DFT results

crystal	system	theory	remark	result
low-density amorphous InGaZnO₄ (4.75 g/cm³)	In atom (bonded to 5 O; 3.66 Å from the defect) at interstitial H (charge -1; as a hydroxyl; nearest metals Zn at 2.4 Å, In at 2.7 Å, In at 2.8 Å, Zn at 2.9 Å and In at 2.9 Å)	HSE06 on r²SCAN geometries	such values missed their lab check, which had only other elements; a learned potential made the glass; metals trap two of the electrons, and in HSE06 such forms are almost never as stable as charge +1; includes a lasting rearrangement of the glass	C_Q (e²qQ/h) of ¹¹⁵In 229 MHz
amorphous In-Ga-Zn-O (In:Ga:Zn = 2:2:1)	In atom (with a share of the trapped electrons; neighbours O at 2.22, 2.23 and 2.26 Å; nearest metal Ga at 2.85 Å; 4.18 Å from the defect) at interstitial H (charge -1; as a hydroxyl; nearest metals Ga at 2.5 Å, In at 2.7 Å, Ga at 3.2 Å, In at 3.2 Å and Ga at 3.5 Å)	LAK on r²SCAN geometries	such values missed their lab check, which had only other elements; a learned potential made the glass; it may ionize in a larger cell; metals trap two of the electrons, and in HSE06 such forms are almost never as stable as charge +1; includes a lasting rearrangement of the glass	C_Q (e²qQ/h) of ¹¹⁵In -293 MHz; electric-field-gradient (EFG) asymmetry η 0.15